First-principles data

crystal & space group & case & functional & result \\
\hline
B1 yttrium nitride & - & +1.5% uniaxial strain along [001] & r2SCAN meta-GGA & strain energy 2.907 meV atom⁻¹; stress along the uniaxial loading direction (positive for tension) 4.120 GPa \\
Sn$_{4}$PtIr & #123 & -0.8% biaxial strain in the (001) plane & GGA-PBEsol & strain energy 0.835 meV atom⁻¹; average in-plane stress (tensile positive) -1.070 GPa \\